* amorphous SiOCN with 11 at.% H (Si$_{40}$O$_{40}$N$_{18}$C$_{10}$H$_{14}$ model), one Xe atom, at the bottleneck window of one cell, a ring made up of 9 Si, 6 N and 3 O, centered 1.75 Å from the nearest atom of the guest-free glass, shortest contact r(Xe···H) = 2.48 Å: transition-state theory on r²SCAN+rVV10 (remark: not checked against measurements; the glass is a bond-switching model; may hold only below about 10^4 Pa; uncertain by an order of magnitude or more; a real film may be far more permeable) base-10 logarithm of the gas permeability of that cell in mol/(m·s·Pa) at 25 °C in the dilute limit -55.5
* sphalerite-structure AlN:(Mg,V) with 16.7 at.% Mg and 8.33 at.% V relative to all cations, stress-free, Al$_{36}$Mg$_8$V$_4$N$_{48}$ SQS supercell, one configuration: LDA (remark: not checked against measurements; a structure has almost no gap, so the k-mesh may be too coarse) ΔE relative to wurtzite 102.2 meV per formula unit
* initially bare Cu(100), after adsorbing 15.8 Cl per nm², removal of one surface atom as CuCl2(g), 1.01 nm² cell: rev-vdW-DF2//r²SCAN+rVV10 (remark: not checked against measurements; a rebuilt layer, which a real surface needn't reach; an upper bound) E$_{removal}$ (easiest site found, any ligands from the surface) 1.72 eV
* one N2 molecule on free-standing monolayer h-BN with a triangular nine-atom hole (six B and three N) whose 9 rim atoms each carry one H: r²SCAN+rVV10 (remark: a lower path may be missing) change in zero-point energy on going from the free gas to the transition state for passing through 0.019 eV
* SiH$_2$Br$_2$ adsorbed on the W(110) surface: detailed balance with unit sticking on RPBE//rev-vdW-DF2 (remark: the same calculation in rev-vdW-DF2 missed its lab check on binding energies; some starts fell apart, so it may be short-lived) log₁₀ of the desorption rate coefficient in s⁻¹ at 200 °C -2.2, log₁₀ of the desorption rate coefficient in s⁻¹ at 300 °C 1.1, log₁₀ of the desorption rate coefficient in s⁻¹ at 400 °C 3.4
* beta-Si3N4 (space group P63/m), Al on Si's site next to interstitial O, charge +1, spin 1, about C1 symmetry, nucleus: N with 3 Si at 1.74 to 1.76 Å, 2.8 Å from the atom with the most spin: r²SCAN on HSE06 geometries quadrupolar coupling constant C$_Q$ for nitrogen-14 -1.05 MHz, net spin within the atom's Voronoi cell 0.140 electrons
* amorphous SiO$_2$ slab bearing 4.1 OH per square nanometer of surface, band of the symmetric C-H stretch of CH3 bonded to Si (3 modes per cell) at the reacting site after the step O-H* + SiMe3Cl → O-SiMe3* + HCl, lateral cell size 1.5 nm²: GGA-PBEsol (remark: such values missed their lab check in r2SCAN+rVV10; one small patch, and a learned potential made the glass; the product may have lower forms) mean harmonic wavenumber weighted by IR intensity 2926 cm^-1
* acid attack by aqueous H$_3$O⁺ on the silicon nitride model cluster Si(NH$_2$)$_3$-N(SiH$_3$)$_2$ with hydrolysis of its Si–N bond, associative attack at 1 molar etchant, with 3 more water molecules included explicitly: ωB97M-V/C-PCM//B3LYP-D4 (remark: this method missed its lab check) reactant-complex free energy at 25 °C, referenced to the free reactants -23.0 kJ mol⁻¹, G$_{rel}$ of the 1st TS (forming Si–O bond, 25 °C, zero at separated reactants) -6.7 kJ mol⁻¹, G$_{rel}$ of the 1st intermediate (adduct, T = 25 °C, referenced to separated reactants) -21.7 kJ mol⁻¹, relative Gibbs energy of TS2 (3 H transfers, 25 °C, separated reactants = 0) 7.8 kJ mol⁻¹, Gibbs free energy of the second intermediate (adduct) relative to the separated reactants at 25 °C -78.0 kJ mol⁻¹, ΔG of TS3 vs. separated reactants (Si-O bond forming, 2 H transfers, 25 °C) -8.3 kJ mol⁻¹
* the reaction Mo(C6H6)2(g) + 2 SiCl4(g) + 4 H2(g) → MoSi2(s) + 2 C6H6(g) + 8 HCl(g): rev-vdW-DF2 (remark: this method missed its lab check, putting depositions too far uphill) ZPE-uncorrected reaction energy (electronic energies only) 3.00 eV, reaction Gibbs energy at 200 °C with all gaseous species at partial pressures of 1 bar 0.69 eV, reaction Gibbs energy at 300 °C with all gaseous species at partial pressures of 1 bar 0.21 eV, reaction Gibbs energy at 400 °C with all gaseous species at partial pressures of 1 bar -0.27 eV
* amorphous In-Ga-Zn oxide (In:Ga:Zn = 3:1:1), nearest metal to an H on metal at interstitial H (charge -1): HSE06 ΔSCF on r²SCAN geometries (remark: not checked against measurements; a learned potential made the glass; most sites include a lasting rearrangement of the glass; most sites probably have a lower form) site-to-site variation (1σ) in the In 3d core-level shift across the 10 sites where the atom in question is In 0.20 eV
* second intermediate in the aqueous cleavage of the Si-Cl bond of SiCl2(OH)-Cl by water, 3 further explicit waters, in pure water, associative path; at this point: adduct: B3LYP-D4/C-PCM interatomic distance r(Si-Cl) for the bond to the departing group 2.415 Å
* wurtzite GaN (space group P6$_3$mc, No. 186), W$_{\mathrm{i}}$, N↑ − N↓ equivalent to 0 μB at q = +4 and 1 μB at q = +3, higher-lying local minimum at q = +3: DD-r²SCAN (remark: such values missed their lab check) photon energy of vertical emission on electron capture at charge +4, if radiative 1.17 eV, vertical optical transition energy for electron ionization at q = +3 3.07 eV, E$_{em}$^vert (h⁺ capture, initial q = +3) 0.62 eV, vertical photoionization energy for hole emission from charge state +4 2.52 eV
* low-density a-InGaZnO$_4$ model with ρ = 4.75 g·cm⁻³, O atom (bonded to 1 In and 2 Ga at 1.86 to 2.28 Å), quenched structure 2, no defects: r²SCAN with semicore states (remark: such values missed their lab check; a learned potential made the glass) ¹⁷O quadrupolar coupling constant C_Q 6.35 MHz
* diamond-cubic Ge (space group Fd$\bar{3}$m, No. 227): GGA-PBEsol lattice parameter a 5.701 Å [measured: a = 5.65 Å (diamond, 290 K)]
* amorphous multicomponent oxide with In, Ga and Zn cations in a mole ratio of 1:3:6, Zn atom (neighbours O at 1.95, 1.96 and 1.97 Å; H at 1.64 Å; nearest metal Zn at 2.77 Å; 1.64 Å from the defect) at interstitial H (charge -1; as H on metal; nearest metals Zn at 1.6 Å, Zn at 1.7 Å, Ga at 2.3 Å, Zn at 2.9 Å and Zn at 3.0 Å): r²SCAN ΔSCF (remark: not checked against measurements; a learned potential made the glass; usually not the lowest form at this charge; without the cell's charged background, about 0.2 eV higher per unit of positive charge) ΔBE(Zn 2p) relative to the Zn mean in the defect-free film -0.22 eV
* germanium–xenon neutral-atom pair in isolation, lowest state found, referenced to the free atoms: scalar-relativistic LDA (remark: not checked against measurements) potential energy of interaction with the atoms 0.3 Å apart 10187.2 eV, potential energy of interaction with the atoms 0.35 Å apart 6896.8 eV, potential energy of interaction with the atoms 0.4 Å apart 4836.3 eV, potential energy of interaction with the atoms 0.45 Å apart 3400.9 eV, potential energy of interaction with the atoms 0.5 Å apart 2456.7 eV, potential energy of interaction with the atoms 0.6 Å apart 1385.8 eV
* [Co(C$_2$H$_3$O$_2$)(H$_2$O)$_5$]⁺(aq) + C$_2$H$_3$O$_2$⁻(aq) ⇌ [Co(C$_2$H$_3$O$_2$)$_2$(H$_2$O)$_4$](aq) + H$_2$O, ligand, in any protonation state: acetate: ωB97M-V/SMD//B3LYP-D4 with no outer waters (remark: this method missed its lab check; the method's mean absolute error on like measurements is 8.1 log units) binding constant expressed as log10 K at 25 °C 5.0, standard reaction free energy ΔG° at 25 °C -28.4 kJ mol⁻¹
* clean Ru(0001) vs. β-Si$_3$N$_4$(0001) (6.0 OH/nm², 6.0 NH/nm²), initial uptake of tricarbonyl(trimethylenemethane)ruthenium after the inhibitor butanal (100 Pa; a layer with a one-molecule gap in each cell wherever it stays), P$_{prec}$ = 10 Pa: transition-state theory on optB88-vdW//r²SCAN+rVV10 (no better than guessing on published processes) (remark: r2SCAN+rVV10 missed its lab check on sticking probabilities; first steps on ideal surfaces, not a film's selectivity; the slab has a lower form; this approach missed its lab check on selectivity; uptake on Ru(0001) is rough; uptake on hydroxylated Si3N4 may be too low) log10(rate on Ru(0001) / rate on hydroxylated Si$_3$N$_4$) at 150 °C 8.7
* reaction CoH(CO)$_4$(g) + e⁻ → CoH(CO)$_3$⁺(g) + CO(g) + 2e⁻: PBE0-D3(BJ)//ωB97X-D3(BJ) (remark: not checked against measurements; the double hybrid and the other functionals disagree) thermochemical onset at 0 K 9.02 eV
* gaseous Ni(CO)3⁺, doublet, cation of: tricarbonylnickel: ωB97X-D3(BJ) distance from central Ni to ligand C 1.964 Å, narrowest C–Ni–C angle 102 °, widest angle at nickel between two Ni–C bonds 155 °
* the gas-phase reaction GaH2Et → GaH + C2H6: PBE0-D3(BJ) size of the imaginary frequency along the reaction coordinate at the transition state 854 cm^-1, R$_{TS}$(Ga-H) for bond breaking 1.557 Å, R$_{TS}$(Ga-C) for bond breaking 2.382 Å, d(C-H) of the forming bond in the transition state 1.932 Å
* clean AlN(0001) with N adatoms, reaction 2 N (adatoms) → N2(g) (desorption of a group V dimer) at two adatoms in neighbouring hollows (bare N and bare N), not counting the cost of moving one adatom there from the 2×2 pattern, 1.00 nm² cell: RPBE//r²SCAN+rVV10 (remark: not checked against measurements; the products lie above the transition state; the saddle covers only part of the step) overall energy barrier including desorption (largest rise from any state to a later one) 2.99 eV
* a-Al$_2$O$_3$-coated a-InGaZn$_4$O$_7$, model's 2 O atoms bonded to two Zn and one In in the amorphous InGaZn4O7 in a stack: PBEsol on HSE06 geometries (remark: atoms' shifts narrowly missed their lab check; one small model of the interface) mean initial-state O 1s core-level shift (CLS), referenced to the average BE inside the a-InGaZn$_4$O$_7$ -0.30 eV, lower end of the range of initial-state O 1s binding energy shifts from the average line inside the amorphous InGaZn$_4$O$_7$ -0.33 eV, highest initial-state contribution to the oxygen 1s binding-energy shift relative to the mean line inside the a-InGaZn$_4$O$_7$ -0.28 eV
* amorphous Si$_2$N$_2$O with surface NH$_2$ (1.7 nm⁻²), OH (3.4 nm⁻²) and NH (3.4 nm⁻²), band of the N-H stretch of NH bonded to two Si (2 modes per cell), lateral cell size 1.2 nm²: GGA-PBEsol (remark: such values missed their lab check in r2SCAN+rVV10; one small patch, and a learned potential made the glass) mean harmonic wavenumber weighted by IR intensity 3437 cm^-1